First-principles data

Within r2SCAN meta-GGA, the (110) surface of Ta3Cr (P4/mmm) (4.5 Å film) (remark: doubtful) is found to have a density of states within about 0.2 eV of the Fermi level of 1.426 states/eV per atom. Within r2SCAN meta-GGA, a neutral C vacancy (next to 5 Ta and 1 Ti) in Ta3TiVC5 (I4mm) (50-atom cell) is found to have a mean outward shift of the defect site's first shell of neighbours of 0.081 Å and a largest shift of a host atom of 0.203 Å. A neutral vacant Na site in TaSr$_3$NaO$_6$ (R$\bar{3}$c) (44-atom supercell, referenced to the pure elements) was studied in MACE-MPA-0 (machine-learned potential), where its defect formation energy equals 0.90 eV. the SnSrS$_2$ (010) surface (P2$_1$/m) (4.1 Å slab) was studied in DFT (PBEsol), where its mean distance to the nearest neighbour equals 2.699 Å, its distance between the film's outermost nuclei equals 2.026 Å and its shortest distance between two atoms equals 2.660 Å. A two-dimensional (2D) nanosheet of Pt$_4$HfS$_4$Se$_6$ (Cm) (1-layer) was studied in EV93, where its electron affinity equals 4.20 eV. PtHfGe (P$\bar{6}$2m) was studied in r2SCAN meta-GGA, where its energy of formation equals -0.93 eV/atom. The (010) surface of BiSO3F (P21/m) (3.5 Å film) was studied in DFT-LDA, where its ionization energy equals 6.12 eV. Within HISS+SOC, the CaKClBr$_2$ (110) surface (Cmcm) (12.1 Å slab) is found to have a calculated smallest direct gap of 5.688 eV. Within TM, a (100) film of SrIn2Bi (about 10 Å thick (on the ordered crystal's own axes), with Al for the outermost In) is found to have a work function of 3.90 eV. CaMnNiP2 (I-4m2) was studied in PBEsol+SOC, where its density of states within about 0.2 eV of the Fermi level equals 0.622 states/eV per atom. Within optB88-vdW, Zn-site Te in ZnSiO$_3$ (Ibam) (1/8 substitution) is found to have a calculated gap between filled and empty levels of 1.536 eV. N-site O in MoN (P6$_3$/mmc) (25% O substitution) was studied in MS2, where its density of states within about 0.4 eV of the Fermi level equals 0.551 states/eV per atom. the K$_3$F$_2$Br (100) surface (Immm) (10.7 Å slab) was studied in DFT (PBEsol), where its surface energy equals 0.29 J/m2. Rh substituting for Co (site 2 of 3) in Y2FeCo3Si4 (P-4m2) (1 in 12) was studied in r2SCAN meta-GGA, where its lattice constant a equals 3.893 Å, its lattice constant c equals 9.650 Å, its mean distance from the doped site to its 4 nearest neighbours equals 2.334 Å and its change in volume per atom equals 0.835 %. the MnScCsBr$_6$ (11$\bar{2}$0) surface (P312) (13.6 Å slab) was studied in r²SCAN+rVV10, where its largest spin moment on one atom equals 4.620 μB. Within DFT-LDA, Sn4Ge3Si3 (Imm2) is found to have a bulk modulus of 64 GPa.